Relaxed structures from a DFT study of the aqueous equilibrium [Cu(H2O)6]²⁺ + C9H6NO⁻ ⇌ [Cu(C9H6NO)(H2O)3]⁺ + 3 H2O; ligand, in any protonation state: 8-hydroxyquinolinate

They can include metastable forms and fragments. Learned potentials proposed many of the starting structures.

A dissolved species (9 C, 1 Cu, 12 H, 1 N and 4 O atoms, charge +1, doublet), relaxed in B3LYP-D4 in a continuum of water:
27
pbc="F F F"
Cu 1.699 -0.073 -0.644
O 1.346 0.988 0.941
C 0.11 0.813 1.385
C -0.433 1.475 2.484
C -1.765 1.22 2.889
C -2.577 0.316 2.225
C -2.063 -0.38 1.1
C -2.79 -1.33 0.335
C -2.192 -1.953 -0.743
C -0.858 -1.635 -1.077
N -0.159 -0.751 -0.381
C -0.725 -0.122 0.692
H 0.181 2.194 3.031
H -2.156 1.758 3.756
H -3.603 0.129 2.549
H -3.822 -1.561 0.611
H -2.729 -2.687 -1.345
H -0.364 -2.115 -1.925
O 2.205 -1.393 -2.117
O 3.687 0.361 -0.45
O 1.247 1.547 -2.227
H 1.048 2.394 -1.798
H 4.149 0.592 -1.274
H 3.107 -1.283 -2.461
H 1.626 -1.352 -2.897
H 3.835 1.109 0.153
H 1.996 1.739 -2.813

A dissolved species (9 C, 1 Cu, 14 H, 1 N and 5 O atoms, charge +1, doublet), relaxed in B3LYP-D4 in a continuum of water:
30
pbc="F F F"
Cu -0.037 1.49 0.76
O -1.046 1.239 -0.896
C -0.93 0.004 -1.353
C -1.534 -0.466 -2.519
C -1.355 -1.808 -2.932
C -0.585 -2.705 -2.213
C 0.05 -2.271 -1.019
C 0.864 -3.089 -0.192
C 1.437 -2.565 0.951
C 1.205 -1.213 1.286
N 0.45 -0.432 0.53
C -0.129 -0.921 -0.604
H -2.15 0.215 -3.111
H -1.846 -2.137 -3.852
H -0.456 -3.738 -2.543
H 1.03 -4.133 -0.47
H 2.065 -3.175 1.602
H 1.643 -0.766 2.181
O 2.021 2.26 -0.301
O -0.674 3.441 0.859
O -1.86 0.926 2.263
O 1.041 1.765 2.491
H 1.813 2.731 -1.123
H 2.515 1.478 -0.592
H 0.03 4.077 1.065
H -1.054 3.741 0.016
H -2.626 1.497 2.095
H -2.171 0.034 2.042
H 1.779 2.384 2.364
H 0.51 2.138 3.215

A dissolved species (9 C, 1 Cu, 10 H, 1 N and 3 O atoms, charge +1, doublet), relaxed in B3LYP-D4 in a continuum of water:
24
pbc="F F F"
Cu 1.879 0.359 0.844
O 0.986 -1.287 1.273
C -0.205 -1.368 0.689
C -1.073 -2.449 0.814
C -2.323 -2.441 0.15
C -2.734 -1.379 -0.637
C -1.878 -0.256 -0.788
C -2.179 0.896 -1.559
C -1.272 1.936 -1.632
C -0.047 1.842 -0.938
N 0.259 0.775 -0.214
C -0.622 -0.267 -0.121
H -0.78 -3.303 1.429
H -2.98 -3.307 0.269
H -3.701 -1.386 -1.142
H -3.132 0.95 -2.091
H -1.481 2.833 -2.216
H 0.683 2.653 -0.979
O 3.394 -0.184 2.048
O 2.857 2.072 0.448
H 3.359 -1.123 2.299
H 4.295 -0.025 1.72
H 2.948 2.301 -0.493
H 3.748 2.156 0.827

A dissolved species (9 C, 1 Cu, 12 H, 1 N and 4 O atoms, charge +1, doublet), relaxed in B3LYP-D4 in a continuum of water:
27
pbc="F F F"
Cu 1.055 -1.443 0.447
O -0.854 -1.742 0.227
C -1.51 -0.601 0.075
C -2.883 -0.502 -0.144
C -3.496 0.765 -0.294
C -2.776 1.946 -0.231
C -1.375 1.892 -0.009
C -0.522 3.024 0.073
C 0.832 2.856 0.291
C 1.357 1.553 0.432
N 0.581 0.483 0.358
C -0.761 0.618 0.142
H -3.482 -1.414 -0.2
H -4.575 0.802 -0.466
H -3.263 2.916 -0.351
H -0.948 4.024 -0.038
H 1.507 3.71 0.357
H 2.422 1.386 0.609
O 1.315 -3.421 0.841
O 2.984 -1.116 1.061
O 1.806 -1.603 -1.734
H 3.313 -1.779 1.691
H 0.579 -3.968 0.517
H 1.333 -0.972 -2.299
H 1.63 -2.469 -2.135
H 2.12 -3.811 0.46
H 3.612 -1.135 0.319

A dissolved species (9 C, 1 Cu, 12 H, 1 N and 4 O atoms, charge +1, doublet), relaxed in B3LYP-D4 in a continuum of water:
27
pbc="F F F"
Cu 1.063 -1.45 0.451
O -0.844 -1.745 0.226
C -1.5 -0.604 0.077
C -2.874 -0.507 -0.14
C -3.49 0.758 -0.285
C -2.772 1.94 -0.223
C -1.37 1.888 -0.004
C -0.521 3.023 0.078
C 0.834 2.859 0.292
C 1.363 1.557 0.429
N 0.592 0.483 0.356
C -0.751 0.615 0.143
H -3.47 -1.421 -0.195
H -4.57 0.794 -0.453
H -3.26 2.91 -0.339
H -0.952 4.021 -0.03
H 1.506 3.715 0.358
H 2.43 1.402 0.602
O 1.289 -3.435 0.847
O 2.971 -1.17 1.134
O 1.796 -1.638 -1.737
H 3.459 -1.99 1.314
H 0.535 -3.959 0.528
H 1.31 -1.02 -2.306
H 1.612 -2.513 -2.114
H 2.08 -3.85 0.463
H 3.537 -0.662 0.529

A dissolved species (9 C, 1 Cu, 12 H, 1 N and 4 O atoms, charge +1, doublet), relaxed in B3LYP-D4 in a continuum of water:
27
pbc="F F F"
Cu 1.056 -1.436 0.428
O -0.851 -1.736 0.196
C -1.51 -0.595 0.055
C -2.883 -0.496 -0.162
C -3.498 0.772 -0.298
C -2.78 1.953 -0.228
C -1.378 1.899 -0.008
C -0.526 3.031 0.081
C 0.829 2.862 0.294
C 1.356 1.559 0.422
N 0.58 0.489 0.342
C -0.762 0.624 0.13
H -3.481 -1.408 -0.223
H -4.578 0.809 -0.466
H -3.268 2.923 -0.336
H -0.954 4.031 -0.02
H 1.503 3.717 0.366
H 2.421 1.39 0.593
O 1.303 -3.411 0.85
O 2.992 -1.112 1.022
O 1.833 -1.628 -1.739
H 3.248 -1.624 1.808
H 0.579 -3.962 0.505
H 1.384 -0.99 -2.316
H 1.634 -2.493 -2.131
H 2.122 -3.803 0.505
H 3.629 -1.365 0.333

A dissolved species with 12 outer waters (9 C, 1 Cu, 38 H, 1 N and 17 O atoms, charge +1, doublet), relaxed in B3LYP-D4 in a continuum of water:
66
pbc="F F F"
Cu 0.315 -0.209 -0.057
O -0.269 -0.792 -1.873
C 0.04 -2.07 -2.095
C -0.171 -2.726 -3.302
C 0.165 -4.095 -3.441
C 0.704 -4.826 -2.397
C 0.938 -4.19 -1.149
C 1.491 -4.829 -0.009
C 1.691 -4.112 1.154
C 1.348 -2.743 1.194
N 0.824 -2.128 0.146
C 0.607 -2.813 -1.013
H -0.601 -2.175 -4.141
H -0.014 -4.581 -4.403
H 0.955 -5.882 -2.514
H 1.757 -5.888 -0.066
H 2.117 -4.579 2.044
H 1.507 -2.145 2.093
O 2.615 0.551 -1.153
O -0.148 1.731 -0.517
O -1.929 -0.512 0.853
O 1.146 0.347 1.68
H 2.193 0.877 -1.969
H 3.047 -0.299 -1.402
H 0.447 2.332 0.015
H 0.06 1.877 -1.471
H -2.212 0.383 1.116
H -2.441 -0.698 0.036
H 1.297 1.326 1.668
H 0.607 0.161 2.506
O -2.154 5.078 1.214
H -2.349 4.137 0.977
H -1.949 5.514 0.373
O 1.425 2.965 1.19
H 2.35 3.135 0.898
H 1.092 3.672 1.791
O -0.04 4.542 2.836
H -0.77 4.877 2.253
H 0.212 5.283 3.408
O -2.518 2.392 0.731
H -1.715 2.2 0.196
H -3.278 2.147 0.145
O -1.699 2.288 3.431
H -1.07 3.038 3.395
H -2.074 2.257 2.525
O 3.734 -1.903 -1.749
H 4.534 -1.876 -2.296
H 3.105 -2.434 -2.262
O -1.777 -2.208 2.972
H -1.146 -2.907 2.74
H -1.887 -1.682 2.143
O 0.641 1.38 -3.108
H 0.242 0.493 -2.923
H 0.293 1.674 -3.962
O -4.459 1.517 -0.986
H -3.953 0.754 -1.353
H -4.607 2.11 -1.739
O 3.859 2.739 -0.025
H 3.51 1.907 -0.431
H 4.598 2.456 0.536
O -2.954 -0.665 -1.719
H -3.323 -1.454 -2.143
H -1.983 -0.668 -1.925
O -0.277 -0.023 3.881
H -0.856 0.772 3.771
H -0.843 -0.803 3.682

A dissolved species with 12 outer waters (9 C, 1 Cu, 36 H, 1 N and 16 O atoms, charge +1, doublet), relaxed in B3LYP-D4 in a continuum of water:
63
pbc="F F F"
Cu 0.354 0.765 0.437
O -1.618 0.626 0.308
C -2.205 1.817 0.192
C -3.574 2.005 0.054
C -4.104 3.312 -0.085
C -3.295 4.433 -0.092
C -1.889 4.28 0.046
C -0.954 5.348 0.048
C 0.394 5.083 0.185
C 0.829 3.747 0.326
N -0.022 2.734 0.325
C -1.36 2.967 0.19
H -4.236 1.136 0.051
H -5.186 3.427 -0.192
H -3.714 5.435 -0.203
H -1.314 6.374 -0.061
H 1.133 5.885 0.189
H 1.888 3.508 0.441
O 0.385 -1.247 0.581
O 2.177 1.063 1.234
O 1.14 0.791 -1.747
H 2.577 0.378 1.838
H -0.389 -1.569 1.099
H 0.366 1.062 -2.299
H 1.471 -0.052 -2.136
H 1.201 -1.75 0.89
H 2.839 1.284 0.532
O -1.167 1.397 -3.114
H -1.684 0.628 -2.777
H -1.572 2.166 -2.684
O 3.183 -0.73 2.938
H 3.033 -1.548 2.398
H 4.143 -0.667 3.057
O -0.19 -2.565 -1.793
H 0.015 -2.169 -0.912
H -0.354 -3.505 -1.626
O 3.55 1.833 -0.972
H 4.233 1.243 -1.324
H 2.72 1.571 -1.436
O -2.371 -0.829 -1.858
H -1.645 -1.477 -1.99
H -2.105 -0.349 -1.033
O -2.11 -1.618 1.748
H -2.106 -0.704 1.378
H -2.679 -2.122 1.12
O 3.813 -3.035 -1.055
H 3.294 -2.501 -1.704
H 4.688 -2.619 -1.026
O -0.733 -3.115 3.623
H -1.215 -2.53 2.994
H -0.258 -2.511 4.214
O 2.143 -1.607 -2.727
H 2.287 -1.657 -3.685
H 1.298 -2.092 -2.552
O 1.092 -4.763 2.401
H 0.394 -4.202 2.825
H 0.614 -5.342 1.789
O -3.75 -2.669 -0.236
H -3.555 -3.56 -0.565
H -3.369 -2.06 -0.911
O 2.453 -2.699 1.279
H 2.046 -3.541 1.607
H 2.971 -2.894 0.458
